Simulation summary

With rev-vdW-DF2//r2SCAN+rVV10, we obtain for the etch reaction CaF2(s) + 2 CO(g) → CaF2(CO)2(g) of CaF$_{2}$ (bulk) (space group Fm-3m) (remark: only r2SCAN+rVV10 has a lab check's verdict) an overall reaction energy per atom removed of 3.43 eV.

Calculations on the Si$_{Zn}$ defect in cubic zinc(II) sulfide (each chemical potential set to the energy per atom of the pure element) with rev-vdW-DF2 with HSE06 band edges (remark: not checked against measurements) yield a formation energy with Fermi level in mid gap of 2.00 eV and a most stable charge with Fermi level in mid gap of 2 e.

With r2SCAN-D4/SMD//B3LYP-D4, we obtain for the Ge–Si oxidation reaction between HO$_{2}$⁻ and the Ge(SiH$_{3}$)(OH)$_{2}$–SiH$_{3}$ molecular cluster model of SiGe in aqueous solution (stepwise oxidation mechanism, 2 additional explicit waters, etchant concentration 1 mol/L) (remark: this method missed its lab check; the change with temperature is unreliable; ωB97M-V's barriers for Ge and SiGe are far above those from measured etch rates) a log10 of the Eyring rate per bond in s⁻¹ (80 °C, 1 mol/L of etchant) of 8.6.

With r2SCAN meta-GGA, we obtain for the (Mg$_{Hf}$ + Cu$_{i}$) complex in monoclinic hafnium dioxide (net charge +1 e) (remark: such values missed their lab check) an initial-state O 1s binding-energy shift from the perfect crystal (one atom 1.5 Å from the defect's centre) of 1.18 eV, an initial-state O 1s binding-energy shift from the perfect crystal (one atom 1.6 Å from the defect's centre) of 1.23 eV, an initial-state O 1s binding-energy shift from the perfect crystal (one atom 2.0 Å from the defect's centre) of -0.18 eV, an initial-state O 1s binding-energy shift from the perfect crystal (one atom 2.6 Å from the defect's centre) of -0.35 eV, an initial-state O 1s binding-energy shift from the perfect crystal (one atom 2.7 Å from the defect's centre) of -0.26 eV and an initial-state O 1s binding-energy shift from the perfect crystal (mean over 2 atoms 2.8 Å from the defect's centre) of 1.55 eV.

Calculations on the conversion of cyclo[CH(CH$_{3}$)CH$_{2}$CH$_{2}$CH$_{2}$CH$_{2}$]* to cyclo[C(CH$_{3}$)CH$_{2}$CH$_{2}$CH$_{2}$CH$_{2}$]* plus H* on the (210)-oriented, Si-terminated HfSi slab (axes b < c < a) with rev-vdW-DF2 yield a C-H distance in the transition state (breaking bond) of 1.75 Å, a magnitude of the transition state's imaginary frequency (rigid slab) of 869 cm-1, a net Bader charge on the adsorbate in the transition state of -0.59 e and a zero-point correction to the forward barrier of -0.17 eV.

With r2SCAN meta-GGA, we obtain for an In atom (with a share of the trapped electrons; neighbours O at 2.14, 2.22, 2.23 and 2.26 Å; nearest metal Zn at 2.63 Å; 4.28 Å from the defect) at interstitial H (charge -1; as a hydroxyl; nearest metals Zn at 2.3 Å, Zn at 2.7 Å, Zn at 2.7 Å, Ga at 2.8 Å and In at 2.8 Å) in amorphous 1:1:4 indium-gallium-zinc oxide (remark: a learned potential made the glass; metals trap two of the electrons, and in HSE06 such forms are almost never as stable as charge +1; includes a lasting rearrangement of the glass) a gain of s electrons in the atom's sphere (relative to the same atom without the defect) of 0.13.

Calculations on an O monovacancy near the interface of ZnO(11$\bar{2}$0) capped with amorphous Al$_{2}$O$_{3}$ (3-coordinated site (all Al) in amorphous Al$_{2}$O$_{3}$, 5.3 Å away from interface 1) with r2SCAN meta-GGA (remark: one site in one model; one charge is only metastable; includes a wider rearrangement of the stack; not converged with the cell's size; a lower structure may be missing; the same calculation in HSE06 missed its lab check) yield a transition level above valence band of ZnO (+2/+1) of 3.50 eV and a transition level above valence band of ZnO (+2/0) of 2.66 eV.

Calculations on S on As's site next to a vacancy of In in CuAu-I ordered InGaAs2 (space group P-4m2) (In and Ga in alternate (001) planes (the real alloy is mostly random), charge -2, atom: S with 2 Ga at 2.39 Å and 1 In at 2.58 Å, part of the defect) with PBEsol ΔSCF on r2SCAN geometries (remark: such values missed their lab check, which had only other elements; one k-point can split like atoms by about 0.3 eV) yield a core-level S 2p binding-energy shift (relative to S on As's site at charge +1) of -1.00 eV.

With rev-vdW-DF2//r2SCAN+rVV10, we obtain for the etch step (*Ge)SiBr3 + HF(g) + H2O(g) → *GeH + H2O(g) + SiBr3F(g) (HF breaking the last Si-Ge back bond, with H2O as the proton's relay) on H-covered Ge(111) with one adatom bound to each topmost Ge (periodic slab with a lateral area of 1.25 nm²) (remark: r2SCAN+rVV10 missed its lab check on barriers; a higher saddle may lie on the way; the saddle covers only a later part of the step; the saddle covers only part of the step) a reverse barrier (from the adsorbed products) of 1.78 eV.

With G0W0@ωB97X-D3(BJ)//ωB97X-D3(BJ), we obtain for gaseous ZrCl(NH2)2 (name: diamidochlorozirconium) (remark: not checked against measurements) a binding energy of occupied level 1 (counted from the highest, with levels of like energy grouped) of 6.5 eV, a binding energy of occupied level 2 (counted from the highest, with levels of like energy grouped) of 10.0 eV, a binding energy of occupied level 3 (counted from the highest, with levels of like energy grouped) of 10.2 eV, a binding energy of occupied level 4 (counted from the highest, with levels of like energy grouped) of 11.4 eV, a binding energy of occupied level 5 (counted from the highest, with levels of like energy grouped) of 12.1 eV and a binding energy of occupied level 6 (counted from the highest, with levels of like energy grouped) of 13.1 eV.

With r2SCAN+rVV10, we obtain for one H2O molecule in a-TiSi$_{2}$O$_{6}$ (solute at rest in its lowest-energy site in one amorphous cell, centred 2.32 Å from the nearest atom of the solute-free host, minimum solute–host separation r(H–O) = 1.58 Å) (remark: a learned potential made the glass) a harmonic wavenumber of the guest with the glass held still (highest mode) of 3500 cm-1, a harmonic wavenumber of the guest with the glass held still (2nd highest mode) of 3290 cm-1, a harmonic wavenumber of the guest with the glass held still (3rd highest mode) of 1610 cm-1, a harmonic wavenumber of the guest with the glass held still (4th highest mode) of 770 cm-1, a harmonic wavenumber of the guest with the glass held still (5th highest mode) of 730 cm-1 and a harmonic wavenumber of the guest with the glass held still (6th highest mode) of 600 cm-1.

With r2SCAN on r2SCAN+rVV10 geometries, we obtain for a C atom (in C4H9O2Sb; bonded to H, O and C) of the adsorbed product of the step O-Sb(OEt)2* + H → O-Sb(OEt)(OCHMe)* + H2 (earlier: Sb(OEt)3 binds at O-H and loses OEt as EtOH) on (101) face of alpha-cristobalite SiO$_{2}$ carrying 4.9 hydroxyls per square nanometre as single silanols (at a coverage of 0.61/nm²) (remark: the product may have lower forms; less sure, as electrons probably drifted into a level that the hole pulls down) a Bader charge of C (with the core hole, counting its charge) of -0.31 e, a local spin moment of C (with the core hole) of 0.47 μB and an adsorbate's gain of Bader electrons with the core hole (which overstates the charge transfer) of 0.09.

With HSE06 hybrid DFT, we obtain for an O vacancy defect near the interface of an amorphous SiO$_{2}$ film with a β-Ga$_{2}$O$_{3}$($\bar{2}$01) substrate (3.0 Å into β-Ga$_{2}$O$_{3}$ from interface 2, site bonded to 4 Ga) (remark: one site in one model; a metastable level; includes a wider rearrangement of the stack; not converged with the cell's size; this method missed its lab check) a transition level above valence band of β-Ga2O3 (+2/+1) of 4.04 eV, a transition level below conduction band of β-Ga2O3 (+2/+1) of 0.16 eV, a transition level above valence band of amorphous SiO2 (+2/+1) of 4.42 eV and a transition level below conduction band of amorphous SiO2 (+2/+1) of 3.05 eV.

With r2SCAN meta-GGA, we obtain for an O atom (bonded to 1 In and 3 Zn; 3.21 Å from the defect) at an O vacancy (charge 0; the missing O was bonded to 2 In and 2 Zn; nearest metals In at 1.6 Å, Zn at 1.8 Å, In at 2.3 Å, Zn at 2.5 Å and Zn at 3.4 Å) in amorphous 2:1:3 indium-gallium-zinc oxide (remark: such values missed their lab check; a learned potential made the glass; the sign means little, as η is near 1) a quadrupole coupling C_Q of ¹⁷O of -1.87 MHz and a field-gradient asymmetry η of 0.93.

Calculations on SiHCl$_{3}$* → SiCl$_{3}$* + H* on the Si-terminated tetragonal WSi$_{2}$(112) surface with 9.6 CO/nm² preadsorbed (simulation cell of 1.24 nm² in the surface plane) with harmonic transition-state theory on RPBE//rev-vdW-DF2 (remark: the layer has a lower arrangement that the search missed; the barrier may be far too high, as the path may not begin at the reactant's lowest pose; the saddle has no imaginary mode on a rigid slab; a structure isn't fully relaxed; the surface itself rearranges; counts from the reactant's rearranged layer; the top may be too high, as its layer is in a higher form than the reactant's; the search may have missed a lower arrangement of the layer; may include a further rebuilding of the surface; the layer is metastable; the saddle is mainly another motion than the bond's breaking; may be too fast, as any rise to the separated fragments isn't counted) yield a log10 of the reaction probability per collision from the gas (300 °C, if the layer doesn't block it) of -22.2.

With B3LYP-D4/C-PCM, we obtain for the third transition state in the aqueous cleavage of the Si-O bond of Si(OH)2F-OSi(OH)3 (a cluster model of SiO2) by H3PO4 (1 further explicit water, etchant at 1 mol/L, associative path; at this point: Si-O breaks) a Si-O distance (bond to the leaving group) of 2.312 Å and a magnitude of the imaginary frequency of 121 cm-1.